Computed values

## Ba$_{3}$Al$_{2}$Sn$_{3}$ intermetallic (Cmcm, #63), 119Sn Mössbauer spectrum
r2SCAN results
⟨δ⟩ relative to CaSnO$_{3}$ or SnO$_{2}$: 2.01 mm/s

## Ag$_{3}$Al$_{4}$ intermetallic (R$\bar{3}$m, #166)
r2SCAN results
volume-specific absorption cross-section σ$_{abs}$/V of a small sphere in H₂O (400–700 nm): 7.2 μm²/μm³
volume-specific absorption cross-section σ$_{abs}$/V of a small sphere in H₂O (700–1350 nm): 2.1 μm²/μm³

## SrIr$_{2}$Ga$_{3}$ intermetallic (Cmcm, #63)
r2SCAN results
volume-specific absorption cross-section σ$_{abs}$/V of a small sphere in H₂O (400–700 nm): 25 μm²/μm³
volume-specific absorption cross-section σ$_{abs}$/V of a small sphere in H₂O (700–1350 nm): 6.1 μm²/μm³

## EuGa2Te4 (Cccm)
r2SCAN+rVV10 results
average Bader volume per Eu atom: 22.7 Å3
average Bader volume per Ga atom: 16.6 Å3
average Bader volume per Te atom: 41.2 Å3

## Ni2Sb3Te (Pm)
r2SCAN results
average Bader volume per Ni atom: 13.8 Å3
average Bader volume per Sb atom: 24.9 Å3
average Bader volume per Te atom: 27.0 Å3

## francium sodium bismuth bromide Fr2NaBiBr6 (No. 225)
r2SCAN+rVV10 results
bismuth 6s occupation number per atom: 2.0
Bi 6s-band center vs. VBM (occupied states): -9.14 eV
bismuth 6p occupation number per atom: 2.0
bromine 4p occupation number per atom: 5.6
Br 4p-band center vs. VBM (occupied states): -1.21 eV

## niobium platinum silicide Nb$_{2}$PtSi$_{2}$ (C2/m, #12)
r2SCAN results
lightness in the CIE L*a*b* color space: 77
CIE a*: 0.00
b* (CIELAB color): 2
CIELAB chroma C*: 2

## Hg$_{2}$SnS$_{2}$Br$_{2}$ (P2$_{1}$/c, #14)
r2SCAN+rVV10 results
zz component of the Sn electric-field-gradient tensor in its principal axis system: -2.54 ×10²¹ V/m²
η of the EFG at Sn: 0.30

## SrLaPd10 (Pmmm)
r2SCAN results
reflectance at a wavelength of 450 nm: 54 %
reflectance at a wavelength of 550 nm: 59 %
reflectance at a wavelength of 633 nm: 60 %
reflectance at a wavelength of 650 nm: 59 %

## zirconium cobalt nitride Zr$_{6}$Co$_{2}$N (P2$_{1}$/c, #14)
r2SCAN results
average Bader volume per Zr atom: 17.5 Å3
average Bader volume per Co atom: 22.5 Å3
average Bader volume per N atom: 12.3 Å3

## cesium sodium cobalt oxide Cs$_{2}$NaCoO$_{4}$ (P2$_{1}$/m, #11)
r2SCAN+U results
magnetic moment per atom: 0.0 μB/atom

## CsRb3K2As2 (P3m1)
r2SCAN+rVV10 results
energy offset between the first and second valence bands: 0.05 eV

## Dy$_{5}$B$_{2}$C$_{5}$ (P4/ncc, #130)
r2SCAN results
unscreened plasma frequency: 2.02 eV
Fermi-surface rms average of v$_{F}$: 2.82 ×10⁵ m/s
product of electrical resistivity ρ and carrier mean free path λ: 36.9 ×10⁻¹⁶ Ω m²
lowest Drude plasma frequency: 1.31 eV
maximum plasma frequency: 2.29 eV
product of resistivity and electron mean free path along the most favourable axis: 29.4 ×10⁻¹⁶ Ω m²

## Tl$_{3}$BiI$_{4}$Br$_{2}$ (C2, #5)
r2SCAN shifted to the HSE06 gap + spin-orbit coupling results
calculated blueshift of the absorption onset from the bandgap: 0.13 eV
direct absorption onset at α = 10 μm⁻¹: 2.34 eV
direct-transition absorption coefficient α(589 nm): 2.6 per μm
ideal solar cell efficiency η (thickness L = 0.5 μm, direct absorption): 23.1 %

## LaRhIn intermetallic (C2/m, #12)
r2SCAN results
minimum lanthanum–rhodium bond distance d$_{min}$: 2.69 Å
minimum rhodium–indium bond distance d$_{min}$: 2.74 Å

## Ca$_{2}$Y$_{3}$Pt$_{2}$ intermetallic (C2/m, #12)
r2SCAN results
elastic constant C$_{44}$: 35.8 GPa
elastic constant C$_{55}$: 22.9 GPa
elastic constant C$_{66}$: 25.1 GPa
elastic constant C$_{15}$: 3.7 GPa
elastic constant C$_{25}$: 1.5 GPa
elastic constant C$_{35}$: 11.2 GPa